Crystal & Functional & Shortest distance across [Å] & Interface dipole [eV] \\
\hline
TiCoSb (110) with a PaN (110) overlayer & r²SCAN+rVV10 & 2.06 & -1.22 \\